Computed values

ScPt2 in Fd-3m, on the lattice of ScNi2 by r2SCAN → D(E) averaged from about 0.2 eV below to about 0.2 eV above EF 0.701 states/eV per atom
trigonal MoNTi in P3m1 by PW91 → D(E) averaged from about 0.2 eV below to about 0.2 eV above EF 0.404 states/eV per atom, average vF 4.897 10⁵ m/s
cubic CoSn in Pm-3m, on the lattice of CoGa by LDA → D(E) averaged from about 0.2 eV below to about 0.2 eV above EF 0.656 states/eV per atom, average vF 4.464 10⁵ m/s, largest local magnetic moment (spin contribution) 0.000 μB, orientationally averaged unscreened plasma frequency 6.223 eV, bulk resistivity × MFP, directional mean 6.814 10⁻¹⁶ Ω m²
tetragonal N₂NbZr in P4/nmm by PBE → D(E) averaged from about 0.2 eV below to about 0.2 eV above EF 0.372 states/eV per atom